Calculated properties

Formula	Space group	Functional	Result
YIn2N3	No. 36	r²SCAN	shear elastic modulus 41 GPa; Young's modulus 112 GPa
(10-11) Sc2TiC3 surface	No. 164	r²SCAN	specific surface energy 0.6 J/m2
(100) CsAlSi16 surface	No. 227	r²SCAN	specific surface energy 1.2 J/m2
Li2IrSb	No. 216	r2SCAN+rVV10	shear elastic modulus 38 GPa; Young's modulus 103 GPa
Mg2Ga	No. 62	r²SCAN	shear elastic modulus 22 GPa; Young's modulus 56 GPa
Ta3W2B5	C2/c	r²SCAN	ρ_calc 14.77 g/cm³; decomposition energy (negative if stable) 0 meV per atom; atomisation energy per atom 7.77 eV atom⁻¹; electronic DOS g(EF) 0.30 per eV per atom
cesium hydrosulfide	No. 87	r²SCAN	ρ_calc 3.50 g/cm³; decomposition energy (negative if stable) -183 meV per atom; atomisation energy per atom 2.93 eV atom⁻¹
Ac2Te3S2	No. 63	r²SCAN	spin polarization of the current (negative for minority spin) 0.00 %; minimum plasma frequency over all directions 0.13 eV; largest principal plasma frequency 7.23 eV; ρ0λ 22.9 10⁻¹⁶ Ω m²; ρλ figure of merit along the optimum axis 15.1 10⁻¹⁶ Ω m²; root-mean-square band velocity at EF 15.24 10⁵ m/s